Compound, Symmetry, System, Theory, Remark, Result
"reconstructed amorphous Si3N4 with NH2 and NH, plus 3.4 HCl per nm²", -, "recoil ejection of SiCl(NH2) from the surface, individual trajectory after a 17.62 eV surface-normal kick toward the vacuum on SiCl(NH2) as a whole, linked to the slab by 2 Si–N bonds, its Si located 1.89 Å below the uppermost atom, 1.16 nm² cell at 0 K", r2SCAN molecular dynamics, a learned potential made the glass, peak force opposing SiCl(NH2) ejection 8.13 eV/Å; Δz(SiCl(NH2)) at peak force 0.850 Å; angle between the SiCl(NH2) velocity and the surface normal at the moment of escape 13 degrees; in-plane centre-of-mass kinetic energy of the SiCl(NH2) group as it comes free 0.17 eV; internal (rotational + vibrational) kinetic energy of the ejected SiCl(NH2) as it comes clear 1.78 eV; slab KE as the SiCl(NH2) fragment clears the surface 2.64 eV
sublimation Ga2(C6H15OSi)4H2(s) → Ga2(C6H15OSi)4H2(g) (C6H15OSi has SMILES CC(C)(C)[Si](C)(C)[O-]), -, "molecular crystal, space group Pbcn, 4 formula units per primitive cell, hypothetical packing copied from the Al analogue", PBE0-D4//rev-vdW-DF2, the same calculation in rev-vdW-DF2 missed its lab check on differences between like compounds, "ΔE_sub (static, no vibrations) 135.5 kJ/mol; enthalpy of sublimation at 298 K, estimated as the static sublimation energy minus 2RT 130.5 kJ/mol; D4 vdW part of the vibrationless sublimation energy 162.8 kJ/mol"
Mg in place of one Si atom 2.1 Å below the Sc-terminated ScSi(010) surface, -, axes c < a < b, r2SCAN+rVV10 on rescaled rev-vdW-DF2 geometries, the same calculation in rev-vdW-DF2 missed its lab check on pure metals, "substitution energy of Mg for Si relative to bulk Mg and bulk Si 2.27 eV; solute segregation energy (zero at the corresponding site 5.4 Å deep, negative where this site is more stable) -0.21 eV"
α-cristobalite SiO2(101) with 4.9 single silanols per nm², -, "band of the Hf-Cl stretch of Cl bonded to Hf (the lower in wavenumber of 2 such; one mode per cell) at the reacting site after the step Si-O-H* + HfCl4 → Si-O-HfCl3* + HCl (earlier: SiCl4 binds at O-H and loses Cl as HCl, then H2O replaces the grafted group's Cl with OH, releasing HCl (three times)), 1.6 nm² cell", r2SCAN+rVV10, "not checked against measurements; the product may have lower forms; less sure, as it couples to atoms that were held", infrared band strength per cell for out-of-plane polarisation 0.7 km/mol
"gallium zinc oxide (amorphous, 5 Ga per 1 Zn)", -, "O atom (of a hydroxyl; neighbours Ga at 1.86 Å (which has 5 O), Ga at 1.94 Å (5 O); H at 0.997 Å; 1.0 Å from the defect) at interstitial H (charge +1; as a hydroxyl; nearest metals Ga at 2.3 Å, Ga at 2.3 Å, Ga at 2.5 Å, Ga at 3.3 Å and Ga at 3.3 Å), 1 eV smearing, energy calibration from the experimental ZnO peak position", r2SCAN with half a core hole, not checked against measurements; a learned potential made the glass, O K-edge absorption cross section at the 1st of 3 peaks 0.90 Mb; cross section at the 2nd of 3 maxima in the O K-edge NEXAFS 1.36 Mb; oxygen K-edge X-ray absorption cross section at peak 3 of 3 0.58 Mb
Mo-for-Ni substitution at the (101) twin interface in MnP-type NiSi, -, "optimal segregation site, A = 1.01 nm² per solute atom", r2SCAN, -, r_min(Mo–Si) measured from the solute 2.37 Å; r_min(Mo–Ni) measured from the solute 2.73 Å; q_Bader of the Mo solute 0.45 e; Hirshfeld magnetic moment of the molybdenum solute 0.35 μ_B; Voronoi cell volume of the Mo solute 14.8 Å^3
4H-CSi, -, "gallium-phosphorus pair (Ga_Si–P_Si), 4H polytype, charge 0, on the Si site with 4 C at 1.89 to 1.90 Å and the Si site with 4 C at 1.88 to 1.89 Å, atom: C with 1 P at 1.78 Å, 2 Si at 1.88 Å and 1 Ga at 2.03 Å, 1.8 Å from the defect", PBEsol ΔSCF on r2SCAN geometries, such values missed their lab check, C 1s binding energy shift with respect to the corresponding site in the pristine bulk 0.24 eV; C 1s core-level binding energy shift relative to the average over C sites in the perfect crystal 0.27 eV
IrAl, Pm-3m, "Ag migration by the vacancy mechanism, on Ir's site, paired with a vacancy of Ir", PBEsol on r2SCAN geometries, the same calculation in r2SCAN missed its lab check; an upper bound, Q at fixed vacancy concentration 4.64 eV
"SiHCl3* dissociation to SiHCl2* and Cl* on CH3CH(CH3)O-precovered (4.4 nm⁻²), Si-terminated C54-TiSi2(111)", -, supercell area of 1.36 nm², optB88-vdW//rev-vdW-DF2, "the same calculation in rev-vdW-DF2 missed its lab check on clean surfaces' barriers; the surface itself rearranges; the layer rearranges into a lower form than its reference; the layer has a lower arrangement that the search missed; counts from the reactant's rearranged layer; the search may have missed a lower arrangement of the layer; the barrier may be too low, as DFT didn't follow the whole path; a lower path may have been missed", "E_TS − E_IS, with the adsorbed reactant as initial state 1.62 eV"
clean Ru(0001), -, "band of the Ni-C stretch of C bonded to Ni and O (one mode per cell) at the reacting site after the step Ni(CO)4 → Ni(CO)3* + CO*, 1.0 nm² surface cell", r2SCAN+rVV10, not checked against measurements; the product may have lower forms, infrared band strength per cell for out-of-plane polarisation 4.9 km/mol
"initially bare Ta(110), after adsorbing 6.5 O per nm²", -, "reaction 1/2 O2(g) → O(surface), 0.92 nm² cell", rev-vdW-DF2//r2SCAN+rVV10, r2SCAN+rVV10 missed its lab check, average reaction energy from zero to this coverage -5.02 eV; interval-averaged reaction energy (coverage from 4.3/nm² to the current coverage) -4.86 eV
bilayer of GaSe-type GaInSe2 (Se-Ga-In-Se from the bottom) on GaSe-type GaInSe2 (Se-In-Ga-Se from the bottom) in AbbA BccB stacking, -, "stacking listed bottom to top, anions in uppercase", HSE06 on r2SCAN+rVV10 geometries, not checked against measurements, mean on-site electrostatic potential of the top layer with respect to that of the bottom layer -12.3 mV